SevenNet-l3i5+D3(BJ) (machine-learned potential) predicts that monoclinic BaGeAs2O8 [C2/m] (+0.5% biaxial strain in the (001) plane) has a volume of 14.3 Å³ per atom.
r2SCANh gives tetragonal Ca5SrGe2O2 [I4/mmm] a volume of 21.6 Å³ per atom.
optB86b-vdW predicts that cubic CaNaP [F-43m] has a volume of 25.4 Å³ per atom.
PET-OMAD-S (machine-learned potential) gives tetragonal Nb4Ta3 [I4/mmm] (remark: without LO-TO splitting) a highest zone-center phonon frequency of 193 cm⁻¹.
LAK gives PbRuTeO6 [P312] (at 2.5 GPa) a largest spin moment on one atom of 1.546 μB.
r2SCAN gives α-BeO (+0.75% biaxial strain in the (11-20) plane) a lattice constant a of 2.707 Å, a lattice constant c of 4.409 Å, a density of 2.984 g/cm³, a mean distance to the nearest neighbour of 1.648 Å, a shortest distance from Be to its first shell of neighbours of 1.648 Å and a longest distance from Be to its first shell of neighbours of 1.664 Å. In experiments on unstrained BeO (wurtzite, P63mc), a = 2.7, c = 4.38 Å and the density is 3.01 g/cm³ (X-ray density).
PBEsol gives monoclinic BaSeO3 [P2_1/m] a lowest optical phonon at the zone centre (negative if imaginary) of 67.59 cm⁻¹.
HSE06 predicts that cubic MgSiO3 [Pm-3m] has a density of 3.924 g/cm³, a mean distance to the nearest neighbour of 1.889 Å, a lattice constant a of 3.489 Å and a mean distance from the Mg site to its 12 nearest neighbours of 2.467 Å. In the lab, MgSiO3 (enstatite, Pbca) shows a density of 3190 kg/m³.
PET-OMat-S (machine-learned potential) predicts that rhombohedral AuRb2Cl [R3m] has a lowest optical phonon at the zone centre (negative if imaginary) of 45.87 cm⁻¹.
r2SCAN predicts that trigonal Cd3MgS4 [P3m1] has a volume of 24.7 Å³ per atom.
r2SCAN predicts that TaZrCN [Pmm2] (on the lattice of HfZrCN) has a resistivity at 300 K of 35.1 μΩ cm.
PBEsol predicts that cubic Ca4LiB3N6 [Im-3m] has a mean electronic relative permittivity of 4.532, a long-wavelength refractive index (mean over directions) of 2.129 and a birefringence (extraordinary less ordinary index) of 0.000.
optB88-vdW gives trigonal Sc6O [P-31m] (at 0.5 GPa) a volume of 20.4 Å³ per atom.
PBEsol gives triclinic Cd2Mg4Te3S3 [P1] a lowest optical phonon at the zone centre (negative if imaginary) of 37.17 cm⁻¹, a mean electronic relative permittivity of 5.761 and a long-wavelength refractive index (mean over directions) of 2.400.
SevenNet-l3i5 (machine-learned potential) gives trigonal Al2Pt2Rh [P-3m1] (remark: without LO-TO splitting) a highest zone-center phonon frequency of 325 cm⁻¹.
PBEsol+DMFT gives tetragonal Mn2Sr2OSe2F2 [I4/mmm] (at 12 GPa) a largest lasting moment of a d shell in the paramagnet of 4.756 μB and a largest instantaneous moment of a d shell of 4.780 μB.
r2SCAN predicts that CdSn3Se4 [P4/mmm] (+4.5% shear strain between [100] and [001]) has a mean distance to the nearest neighbour of 2.886 Å, a shortest distance from Se to its first shell of neighbours of 2.829 Å and a longest distance from Se to its first shell of neighbours of 3.082 Å.
PBEsol gives Ti3Nb2Au [P4/mmm] (remark: doubtful) a resistivity at 300 K of 68.4 μΩ cm.
BLYP predicts that rhombohedral Pd2AuLa [R3m] (on the lattice of LaAuCu2) has a theoretical band gap of 0.00 eV.
rMS-RPBEl predicts that orthorhombic NiPtIrTi [Pmmm] (remark: doubtful: the cells may be in different spin or electronic states, so their differences needn't come from the stated change) has a density of states within about 0.2 eV of the Fermi level of 0.757 states/eV per atom and a mean Fermi velocity of 2.817 10⁵ m/s.
rev-vdW-DF2 predicts that 3R-WS2 [R3m] (+2.4% uniaxial strain along [1-100]) has a mean transverse strain of -0.529 %.
PET-OMat-S (machine-learned potential) predicts that orthorhombic Ga5PBi3Sb [Imm2] has a formation energy of -0.03 eV per atom.
r2SCAN gives monoclinic PbCO2Cl [C2/m] (-1% biaxial strain in the (010) plane) an energy relative to the unstrained cell of 0.941 meV/atom and a mean in-plane stress, positive in tension of -0.929 GPa.
r2SCAN+D3(BJ)-ATM gives trigonal ScRbS2O8 [P-3m1] (remark: doubtful) a hole mass (harmonic mean over directions) of 3.309 m_e.
r2SCAN predicts that tetragonal Ag2ScSi2 [I4/mmm] has a density of 6.045 g/cm³, a mean distance to the nearest neighbour of 2.528 Å, a lattice constant a of 4.003 Å, a lattice constant c of 10.87 Å and a mean distance from the Ag site to its 4 nearest neighbours of 2.561 Å.
PBEsol gives tetragonal RhVNb2 [P4/mmm] an elastic constant C13 of 169.0 GPa, an elastic constant C33 of 319.7 GPa, an elastic constant C44 of 46.01 GPa, a Drude plasma energy (mean over directions) of 4.170 eV, a Drude plasma energy (in the basal plane) of 4.475 eV and a Drude plasma energy (along c) of 3.480 eV.
r2SCAN+rVV10 gives CoRh3As4 [Pm] a density of states within about 0.4 eV of the Fermi level of 0.464 states/eV per atom and an energy of mixing from RhAs and CoAs in the Pnma structure of 17.41 meV/atom.
MS-B86bl predicts that Hg3Se2Te [P3m1] (on the lattice of Cd3Se2Te) has a theoretical band gap of 0.00 eV.
r2SCAN predicts that Li6SbAs [P4/mmm] has a volume of 15.8 Å³ per atom.
PBEsol predicts that CdSc3N [Pm-3m] has a formation energy of -1.08 eV per atom.
PET-OMat-S (machine-learned potential) gives Rb2Se [Fdd2] (remark: without LO-TO splitting) a highest zone-center phonon frequency of 108 cm⁻¹.
MACE-MPA-0 (machine-learned potential) gives tetragonal SnAg4Sb [P4mm] a shear modulus (Hill average) of 12.76 GPa, a Young's modulus (Hill average) of 35.73 GPa, an elastic constant C11 of 70.67 GPa, an elastic constant C12 of 49.04 GPa, an elastic constant C13 of 50.29 GPa and an elastic constant C33 of 101.0 GPa.